First-principles data

When Lu₂MgWO₆ (P1) is calculated with r2SCAN+U, the first-neighbor distance r(Mg–O) is 1.97 Å, the first-neighbor distance r(W–O) is 1.99 Å and the first-neighbor distance r(Lu–O) is 2.18 Å.
We ran r²SCAN on Sc₂FeSn₆ (Cmmm) and found that its largest on-site spin moment (sphere-integrated) is 2.48 μB.